* Y2CuPdO6 (space group P21/c): r2SCAN+U avg. Bader charge (Y) 2.26 e, avg. Bader charge (Cu) 1.24 e, avg. Bader charge (Pd) 1.41 e, avg. Bader charge (O) -1.19 e
* Pt<sub>2</sub>PuCeAs<sub>2</sub> (space group P-3m1): DFT (r2SCAN) enthalpy of formation -1.31 eV atom⁻¹
* Fe<sub>7</sub>Mn (space group I4/mmm): DFT (r2SCAN) avg. Bader charge (Mn) 0.28 e, avg. Bader charge (Fe) -0.04 e
* VPbKO<sub>5</sub> (space group C2/c): hybrid DFT (HSE06) calculated energy band gap 2.67 eV